Computed values

Q: What does DFT-r2SCAN give for rhombohedral Mo2 O8 Pb1 Tl2 (R-3m)?
A: The density is 6.81 g/cm³, the energy above competing phases is 25 meV/atom and the cohesive energy is 4.94 eV/atom.

Task: estimate the r²SCAN+D4 result for LaBiS2I2 (Pmm2).
Answer: hole mass in the lightest direction 0.35 mₑ, hole mass in the heaviest direction 3.06 mₑ, holes' distance to the next band at their edge 0.56 eV and mean electron mass within the layers 0.20 mₑ

Q: What does isotropic Eliashberg theory in PBEsol give for tetragonal Ba1 Ga2 Tl2 (I4/mmm)?
A: The superconducting temperature by isotropic Eliashberg theory is 0.2 K.

Task: estimate the DFT-r2SCAN result for hexagonal Pd5 Th1 (P-62m).
Answer: volume 17 Å³/atom

Q: What does DFT-HSE06 give for orthorhombic Cs1 Na1 P2 Pd1 (Cmcm)?
A: The computed band gap is 1.3 eV.

Task: estimate the DFT-PBEsol result for YAgSb2 (P4/nmm).
Answer: phonon-limited resistivity at 300 K 19 μΩ cm

Q: What does r²SCAN, of the electrons alone, at long wavelengths give for Ta2O5 (C2/m)?
A: The refractive index is 2.167 and the birefringence is 0.278.
When Ta2O5 (phase not stated) is measured, the refractive index is 2.27 (at 488 nm).

Q: What does DFT-r2SCAN give for tetragonal ordered Cs<sub>1.5</sub>K<sub>0.5</sub>LiGaF<sub>6</sub> (P-4m2)?
A: The net moment is 0.0 μB/atom.